1. α-cristobalite SiO2 cut along the (101) plane and hydroxylated to 4.9 Q³ Si–OH groups per nm², etch step (*O)3SiBr + HCl(g) → (*O)3SiCl + HBr(g) (HCl replacing Br), 1.63 nm² surface cell: HSE06-D3(BJ)//r²SCAN+rVV10 with a CCSD(T) cluster correction (remark: not checked against measurements) pre-reaction adsorption energy (negative = favorable) -0.46 eV, overall reaction energy (isolated reactants to isolated products) -0.03 eV, ΔE (separated reactants → adsorbed products) -0.34 eV, energy required to desorb the volatile reaction product 0.31 eV
2. Si(100)-(2×1) with H-Si-Si-H surface dimers, reaction Si-H* + Ir(acac)3 → Si-Ir(acac)2* + Hacac (ligand exchange on a hydrogen-ended surface), 1.18 nm² surface cell: r²SCAN+rVV10 (remark: not checked against measurements; a structure isn't fully relaxed) adsorption energy prior to reaction, negative for binding -0.64 eV, reaction energy ΔE, separated reactants → separated products 0.74 eV, E_rxn at the most stable site found (separated products vs. separated reactants) -0.17 eV, ΔE_rxn from the separated reactants to the adsorbed products, prior to desorption -0.25 eV